| Compound | Symmetry | Case | Theory | Remark | Energy of formation [eV/atom] |
|---|---|---|---|---|---|
| NaCu3S2 | R-3m | - | DFT-HSE06 | doubtful: it includes the strain energy of another functional's geometry | -0.41 |
| calcium magnesium copper arsenide (CaMgCu2As2) | P-3m1 | - | DFT-r2SCAN | - | -0.68 |
| cesium cadmium selenide (Cs2CdSe2) | Ibam | - | DFT-r2SCAN | - | -1.22 |
| rubidium copper silver phosphide (Rb4CuAgP2) | C2/m | C2/m ordering, 33% unlike pairs | PET-OMat-S (machine-learned potential) | - | -0.30 |
| Ni2CoAl5 intermetallic | Imm2 | - | DFT-PBEsol | - | -0.37 |
| hafnium vanadium ruthenium nitride (Hf4VRuN4) | Cm | - | DFT-PBEsol | - | -1.39 |
| Cr2GaC MAX phase | P63/mmc | - | RPA@r2SCAN | - | -0.18 |
| Ni6In2Sn4BiSb | P1 | - | PET-OMat-S (machine-learned potential) | - | -0.18 |